Calculated properties

Crystal & Space group & Case & Functional & Remark & ΔE_f [eV] \\
\hline
Ba2Ag3ZnAl4 & P-4m2 & Zn_Al⁰ defect (site 3 of 3), 30-atom cell, chemical potentials of the pure elements & HSE & doubtful: it includes the strain energy of another functional's geometry & -0.11 \\
TaW5Mo3 & P-1 & V_Mo⁰ defect (site 1 of 4), 36-atom cell, chemical potentials of the pure elements & PET-OMAD-S (machine-learned potential) & - & 3.67 \\
Pt5Al & P4/mmm & V_Al⁰ defect, 54-atom cell, Al-rich growth conditions & GGA-PBEsol & - & 2.59 \\
Y3VPd12 & P4/mmm & neutral Y vacancy (site 1 of 2), 32-atom cell, from the pure elements & r2SCAN+rVV10 & - & 5.65 \\
Mg3InAlN4 & Cc & V_N⁰ defect (next to 1 Al, 1 In and 4 Mg), 36-atom cell, chemical potentials of the pure elements & HSE & doubtful: it includes the strain energy of another functional's geometry & 2.60 \\
TiTa2Ru6Al3 & P-3m1 & V_Ru⁰ defect (next to 4 Al, 1 Ta and 3 Ti), 36-atom cell, chemical potentials of the pure elements & GGA-PBEsol & - & 2.84 \\
Mn4ZnGaC2 & P-6m2 & Mn_Ga⁰ defect, 32-atom cell, chemical potentials of the pure elements & GGA-PBEsol & - & 1.42 \\
W3MoS4Se2Te2 & P3m1 & neutral Se-on-S antisite (site 3 of 4), 48-atom cell, from the pure elements & r2SCAN+D3(BJ) & - & 0.45 \\
Pt9Pd2Sb & P4/mmm & V_Pd⁰ defect, 24-atom cell, chemical potentials of the pure elements & r2SCAN+D3(BJ)-ATM+SOC & doubtful: it includes the strain energy of another functional's geometry & 1.01 \\
B2 CoFe & - & Fe_Co⁰ defect, 32-atom cell, Fe-rich growth conditions & GGA-PBEsol & - & -0.10 \\
CdHg5Te6 & P3m1 & V_Hg⁰ defect (site 1 of 5), 36-atom cell, chemical potentials of the pure elements & GGA-PBEsol & doubtful & 1.51 \\
PdCr2Te4 & I41/amd & Pd_Te⁰ defect, 28-atom cell, chemical potentials of the pure elements & HSE & doubtful: it includes the strain energy of another functional's geometry & 2.13 \\